First-principles data

## additional Ir atom in phosphosilicate glass (PSG) containing one P atom for every eight Si atoms, charge 0, mean over cells
r²SCAN results
remark: not checked against measurements; the glass is a bond-switching model; a lower path may be missing
Em for migration 10 Å away from the lowest-energy site: 2.66 eV